Calculated properties

When the clean (001) surface of anatase TiO2 with 3.1 O nm⁻² exchanged for Cl at a ratio of 2 Cl per O (1.28 nm² surface cell) is calculated with r2SCAN+rVV10 (remark: a rebuilt layer, which a real surface needn't reach; the starting surface has a lower form), the mean Bader charge (added Cl bonded to 1 Ti) is -0.55 e and the mean Cl-Ti bond length (added Cl bonded to 1 Ti) is 2.236 Å.
We ran r2SCAN+rVV10 on a restructured, hydroxylated tetragonal-phase SrTiO3(001) slab, SrO-terminated, with OH bridging pairs of Sr and lattice OH, 1.7 OH per square nanometre swapped for F (1.21 nm² surface cell) and found that its mean Bader charge (added F bonded to 2 Sr) is -0.85 e and its mean F-Sr bond length (added F bonded to 2 Sr) is 2.448 Å.